Computed values

ordered AgAl0.5Ga0.5S0.5Se1.5 [#1] by HSE06 -> calculated lowest direct bandgap 2.093 eV